Computed values

Task: estimate the DFT (PBEsol) result for CdZn₄Se₄Te (R3m) (ε_biax = +1.6% in the (112̄0) plane, all other strains zero).
Answer: lowest optical phonon at the zone centre (negative if imaginary) 26.81 cm⁻¹

Task: estimate the DFT (r2SCAN) result for HfV₂Rh₉ (P3̄m1) (+1.6% (0001) biaxial strain).
Answer: lowest optical phonon at the zone centre (negative if imaginary) 73.28 cm⁻¹

Task: estimate the DFT (PBEsol) result for Ge3Se4O2 (P1) (-1.2% biaxial strain in the (010) plane).
Answer: lowest optical phonon at the zone centre (negative if imaginary) 39.87 cm⁻¹, mean electronic relative permittivity 8.184 and long-wavelength refractive index (mean over directions) 2.861

Task: estimate the DFT (r2SCAN) result for Hf3Au6Zn2Ga (Immm) (on the lattice of Hf3Rh6Zn2Ga).
Answer: lowest optical phonon at the zone centre (negative if imaginary) 15.11 cm⁻¹

Q: What does DFT (PBEsol) give for Rb2CsNbO4 (I-42m)?
A: The lowest optical phonon at the zone centre (negative if imaginary) is 49.95 cm⁻¹, the mean electronic relative permittivity is 2.772, the long-wavelength refractive index (mean over directions) is 1.665 and the birefringence (extraordinary less ordinary index) is -0.036.

Task: estimate the DFT (r2SCAN) result for Mg₃Hg₃S₄Te₂ (P3m1).
Answer: lowest optical phonon at the zone centre (negative if imaginary) 16.14 cm⁻¹

Task: estimate the DFT (r2SCAN) result for zinc-blende BeS (F4̄3m) (+1% (110) biaxial strain).
Answer: lowest optical phonon at the zone centre (negative if imaginary) 536.8 cm⁻¹, mean lattice thermal conductivity at 300 K 136.5 W/(m K) and mean lattice thermal conductivity at 300 K with a single isotope of each element 147.2 W/(m K)

Task: estimate the PET-OMAD-S (machine-learned potential) result for In₂GaBSb₂As₂ (Pmm2).
Answer: lowest optical phonon at the zone centre (negative if imaginary) 45.11 cm⁻¹

Q: What does DFT (r2SCAN) give for Mg₂Sc₂MoWO₈ (C2/m) (remark: not the ground state)?
A: The lowest optical phonon at the zone centre (negative if imaginary) is -267.6 cm⁻¹.

Task: estimate the DFT (PBEsol) result for LiCaRuGa₃ (R3m).
Answer: lowest optical phonon at the zone centre (negative if imaginary) 107.0 cm⁻¹

Task: estimate the rVV10 result for rhombohedral As (uniaxially strained by -1% along [112̄0]).
Answer: lowest optical phonon at the zone centre (negative if imaginary) 182.1 cm⁻¹

Q: What does DFT (r2SCAN) give for CdBe4S4Se (R3m)?
A: The lowest optical phonon at the zone centre (negative if imaginary) is 44.12 cm⁻¹.

Task: estimate the PET-OMat-S (machine-learned potential) result for CdTaN₂ (P4/mmm).
Answer: lowest optical phonon at the zone centre (negative if imaginary) -319.1 cm⁻¹

Task: estimate the DFT (r2SCAN) result for W₂RuNi (Pmm2) (ε = +2% along [001], all other strain components zero).
Answer: lowest optical phonon at the zone centre (negative if imaginary) 70.96 cm⁻¹

Task: estimate the DFT (PBEsol) result for Mo₂RhAg (Pmmm) (lattice fixed to that of Mo₂RhNi).
Answer: lowest optical phonon at the zone centre (negative if imaginary) 132.8 cm⁻¹

Task: estimate the MACE-MPA-0 (machine-learned potential) result for ordered AlP₀.₅Sb₀.₅ (R3m).
Answer: lowest optical phonon at the zone centre (negative if imaginary) 48.40 cm⁻¹